Task: estimate the r²SCAN+rVV10 result for polar orthorhombic (Pca21) Hf0.5Zr0.5O2 with Zn on 6.25% of the cation sites and compensating vacancies on 3.12% of the O sites (stress-free, one quasi-random Hf15Zr15Zn2O62 cell, lowest unconstrained path found for polarization reversal in 32 formula units).
Answer: volume per cation at the transition state 33.40 Å^3 and computed bandgap (at the transition state) 4.24 eV

Task: estimate the r²SCAN+rVV10 result for tetragonal (P42/nmc) HfO2 with Gd on 3.12% of the cation sites and Ta on 3.12% of the cation sites (stress-free, one quasi-random Hf30GdTaO64 cell).
Answer: volume per cation site 33.19 Å^3

Q: What does r²SCAN+rVV10 give for polar orthorhombic (Pca21) HfO2 ((011) film, ε_xx = ε_yy = -2%)?
A: The volume per cation site is 32.37 Å^3, the average anion off-centering along the polar direction, relative to the fluorite sites is 0.297 Å and the mean in-plane stress (tensile positive) is -8.4 GPa.

Task: estimate the r²SCAN+rVV10 result for antipolar o-HfO2 (Pbca) containing 6.25% La and 6.25% Sc on a cation basis plus compensating V_O on 3.12% of the O sublattice (fully relaxed, single Hf28La2Sc2O62 SQS).
Answer: volume per cation site 33.48 Å^3

Q: What does r²SCAN+rVV10 give for Pca2₁ ZrO2 with 6.25% Ce on the cation sites ((001)-oriented film at -1% epitaxial strain, biaxial, one Zr30Ce2O64 special quasirandom structure, uniform switching through the t-phase)?
A: The volume per cation at the transition state is 33.97 Å^3 and the computed bandgap (at the transition state) is 2.61 eV.

Q: What does r²SCAN+rVV10 give for Sr-doped tetragonal (P42/nmc) ZrO2 with Sr on 3.12% of cation sites and compensating vacancies on 1.56% of O sites (lattice-matched to the polar phase's (111) plane under +3% biaxial strain, own minimum-energy orientation, cation disorder from a single Zr31SrO63 SQS) (remark: the tetragonal cell is distorted, and is tetragonal only on average)?
A: The volume per cation site is 34.95 Å^3 and the mean in-plane stress (tensile positive) is 3.9 GPa.

Q: What does r²SCAN+rVV10 give for polar orthorhombic (Pca21) Hf0.5Zr0.5O2 with Y on 12.5% of the cation sites and Nb on 12.5% of the cation sites (stress-free, one quasi-random Hf12Zr12Y4Nb4O64 cell, uniform polarization reversal through the tetragonal structure)?
A: The volume per cation at the transition state is 34.02 Å^3 and the computed bandgap (at the transition state) is 3.60 eV.

Q: What does r²SCAN+rVV10 give for HfO2 (Pbcn, SG 60) with lanthanum at 6.25% of cation sites, charge neutrality being kept by oxygen vacancies at 1.56% of oxygen sites (fully relaxed, single Hf30La2O63 SQS)?
A: The volume per cation site is 36.69 Å^3.

Task: estimate the r²SCAN+rVV10 result for Pca2₁ Hf0.5Zr0.5O2 with 3.12% Te on the cation sites (σ = 0, Zr16Hf15TeO64 SQS (one configuration), homogeneous P reversal through Pbcm, O anions traversing the metal planes).
Answer: volume per cation at the transition state 32.94 Å^3 and computed bandgap (at the transition state) 3.76 eV

Task: estimate the r²SCAN+rVV10 result for Al-substituted polar orthorhombic HfO2 with Al on 6.25% of cation sites and 1.56% of the O sites vacant to compensate it ((001) layer biaxially strained by +2%, one Hf30Al2O63 quasirandom cell, no configurational averaging).
Answer: volume per cation site 33.81 Å^3, average anion off-centering along the polar direction, relative to the fluorite sites 0.217 Å and mean in-plane stress (tensile positive) 7.7 GPa

Task: estimate the r²SCAN+rVV10 result for Fe-substituted polar orthorhombic Hf0.5Zr0.5O2 with Fe on 6.25% of cation sites and 1.56% of the O sites vacant to compensate it (fully relaxed, one Hf15Zr15Fe2O63 SQS, uniform switching through the tetragonal P4_2/nmc structure) (remark: the tetragonal structure is distorted).
Answer: volume per cation at the transition state 33.40 Å^3 and computed bandgap (at the transition state) 2.02 eV

Task: estimate the r²SCAN+rVV10 result for Co-substituted polar orthorhombic Hf0.5Zr0.5O2 with Co on 3.12% of cation sites and 1.56% of the O sites vacant to compensate it (no applied stress, Zr16Hf15CoO63 quasirandom supercell (one configuration), homogeneous reversal via polar-spacer layer interchange).
Answer: volume per cation at the transition state 33.55 Å^3 and computed bandgap (at the transition state) 2.30 eV

Task: estimate the r²SCAN+rVV10 result for layered h-AlN (constrained to planar sheets) (on a wurtzite-phase (0001) template at +3% epitaxial strain).
Answer: volume per cation site 18.80 Å^3, axial ratio 1.329 and mean in-plane stress (tensile positive) -15.0 GPa

Task: estimate the r²SCAN+rVV10 result for Ca-substituted polar orthorhombic Hf0.5Zr0.5O2 with Ca on 3.12% of cation sites and 1.56% of the O sites vacant to compensate it (lattice-matched to the polar phase's (111) plane under +1% biaxial strain, own minimum-energy orientation, cation disorder from a single Zr16Hf15CaO63 SQS).
Answer: volume per cation site 34.07 Å^3 and mean in-plane stress (tensile positive) 3.6 GPa

Task: estimate the r²SCAN+rVV10 result for Fe-doped tetragonal (P42/nmc) HfO2 with Fe on 6.25% of cation sites and compensating vacancies on 1.56% of O sites (fully relaxed, single Hf30Fe2O63 SQS) (remark: the tetragonal cell is distorted, and is tetragonal only on average).
Answer: volume per cation site 33.09 Å^3 and total magnetization of the cell, spin only, initialized ferromagnetically 10 μ_B

Task: estimate the r²SCAN+rVV10 result for aluminum and tantalum co-doped HfO2, monoclinic P21/c polymorph, 6.25% and 6.25% of cation sites respectively (lattice-matched to the polar phase's (001) plane under +2% biaxial strain, own minimum-energy orientation, cation disorder from a single Hf28Al2Ta2O64 SQS).
Answer: volume per cation site 33.97 Å^3 and mean in-plane stress (tensile positive) 0.8 GPa

Q: What does r²SCAN+rVV10 give for Pca2_1 Hf0.5Zr0.5O2:Al with 6.25% Al on the cation sublattice and 1.56% compensating plus 1.56% uncompensated V_O on the O sublattice (no applied stress, Hf15Zr15Al2O62 quasirandom supercell (one configuration), homogeneous reversal via polar-spacer layer interchange)?
A: The volume per cation at the transition state is 33.10 Å^3 and the computed bandgap (at the transition state) is 1.67 eV.

Q: What does r²SCAN+rVV10 give for wurtzite AlN with Cr on 4.17% of the cation sites (stress-free, one quasi-random Al46Cr2N48 cell)?
A: The volume per cation site is 20.85 Å^3, the axial ratio is 1.594, the mean u parameter is 0.3830 and the total magnetization of the cell, spin only, initialized ferromagnetically is 6 μ_B.

Q: What does r²SCAN+rVV10 give for polar Pca2₁ HfO2 with cation-site fractions of 6.25% Y and 6.25% Ta ((001) layer biaxially strained by -2%, one Hf28Y2Ta2O64 quasirandom cell, no configurational averaging)?
A: The volume per cation site is 32.42 Å^3, the average anion off-centering along the polar direction, relative to the fluorite sites is 0.298 Å and the mean in-plane stress (tensile positive) is -10.3 GPa.

Task: estimate the r²SCAN+rVV10 result for gallium-doped Hf0.5Zr0.5O2, monoclinic P21/c polymorph, 12.5% cation-site substitution, 3.12% of O sites vacant as compensation (lattice-matched to the polar phase's (111) plane under +2% biaxial strain, own minimum-energy orientation, cation disorder from a single Hf14Zr14Ga4O62 SQS).
Answer: volume per cation site 33.32 Å^3 and mean in-plane stress (tensile positive) -0.2 GPa

Q: What does r²SCAN+rVV10 give for non-polar orthorhombic (Pbcn) Hf0.5Zr0.5O2 with Mo on 12.5% of the cation sites and charge-compensating vacancies on 6.25% of the cation sites (fully relaxed, single Zr14Hf12Mo4O64 SQS)?
A: The volume per cation site is 34.49 Å^3.

Task: estimate the r²SCAN+rVV10 result for planar-constrained hexagonal h-Al0.67Sc0.33N with 2.08% of the cations replaced by Lu (fully relaxed, single Al31Sc16LuN48 SQS).
Answer: volume per cation site 22.03 Å^3 and axial ratio 1.246

Q: What does r²SCAN+rVV10 give for Hf0.5Zr0.5O2 + 6.25 at.% Ti (cation basis), orthorhombic Pbca, antipolar (lattice-matched to the polar phase's (111) plane under +1% biaxial strain, own minimum-energy orientation, cation disorder from a single Hf15Zr15Ti2O64 SQS)?
A: The volume per cation site is 33.43 Å^3 and the mean in-plane stress (tensile positive) is 5.2 GPa.

Q: What does r²SCAN+rVV10 give for polar orthorhombic (Pca21) Hf0.5Zr0.5O2 with V on 6.25% of the cation sites and N on 3.12% of the anion sites (stress-free, one quasi-random Hf15Zr15V2O62N2 cell, lowest unconstrained path found for polarization reversal in 32 formula units)?
A: The volume per cation at the transition state is 33.59 Å^3 and the computed bandgap (at the transition state) is 2.69 eV.